First-principles data

monoclinic Na3ScSb2S6 in C2/m
functional: r²SCAN
electron effective mass along the b axis: 0.41 m_e
a-axis electron effective mass: 0.41 m_e
conduction-band effective mass normal to the (001) plane: 19 m_e